According to r2SCAN+rVV10 with HSE06 band edges, a chlorine substitutional on sulfur (Cl_S) in orpiment (As2S3) (site 4e at 0.06 0.71 0.12) has a ZPL energy for hole capture by the 0 charge state of 1.44 eV, an E_rel (h⁺ capture at q = 0) of 0.68 eV, a mean phonon energy ħω for hole capture at q = 0 of 16 meV, a lower limit of the Huang-Rhys parameter for hole capture at q = 0 of 42.2, a classical barrier for nonradiative hole capture in charge state 0 of 0.21 eV and an emission peak energy for radiative hole capture in charge state 0 of 0.76 eV.
At the r2SCAN with HSE06 band edges level, a thulium substitutional on zinc (Tm_Zn) in ordered Mg0.5Zn0.5O (P3m1) (remark: 4f levels left out) shows a (+/0) level relative to the valence band maximum of 3.46 eV and a (+/0) level's depth below the conduction band minimum of 0.08 eV.